DFT results

Compound; Symmetry; Case; Theory; Remark; Smallest-magnitude principal value of the ¹³C hyperfine tensor [MHz]; Principal ¹³C hyperfine coupling constant of intermediate magnitude [MHz]; ¹³C hyperfine tensor eigenvalue with the largest absolute value [MHz]; Part of the ¹³C hyperfine constant a_iso due to core-electron spin polarization [MHz]
cubic diamond (C); -; vacancy adjacent to magnesium at a substitutional site, charge -3, spin 1/2, about Ci symmetry, nucleus: C with 4 C at 1.53 to 1.55 Å, 2.42 Å from the atom with the most spin, mean of 2 alike; HSE06 hybrid DFT; -; 8.44; 8.56; 14.2; -1.85
4H-SiC; -; chlorine on the carbon site adjacent to boron on the silicon site, 4H polytype, charge +1, spin 1/2, on the hexagonal site of C and the quasi-cubic site of Si, about C1 symmetry, nucleus: C with 4 Si at 1.88 to 1.90 Å, 4.4 Å from the atom with the most spin; HSE06 hybrid DFT; -; 22.6; 22.7; 27.2; -1.01
HfO2; No. 29; silicon on the hafnium site adjacent to carbon on the oxygen site, charge -1, spin 1/2, on the O site with 4 Hf at a mean 2.18 Å, about C1 symmetry, nucleus: C with 1 Si at 1.86 Å and 3 Hf at 2.32 to 2.42 Å, part of the defect and with the most spin; HSE06 hybrid DFT; "this charge is never the stable one; the electron may be partly the host's own"; -3.16; -5.23; 180; -71.2
α-Al2O3; No. 167; fluorine on the oxygen site adjacent to carbon on the oxygen site, charge 0, spin 1/2, about C1 symmetry, nucleus: C with 4 Al at 1.90 to 1.97 Å, part of the defect and with the most spin; HSE06 hybrid DFT; -; -31.6; -32.3; 163; -72.1
m-ZrO2; -; chlorine on the oxygen site adjacent to carbon on the oxygen site, charge 0, spin 1/2, on the O site with 4 Zr at a mean 2.21 Å and the O site with 3 Zr at a mean 2.09 Å, about C1 symmetry, nucleus: C with 4 Zr at 2.20 to 2.31 Å and 1 Cl at 2.49 Å, part of the defect and with the most spin; HSE06 hybrid DFT; this charge is never the stable one; -27.6; -28.5; 141; -65.7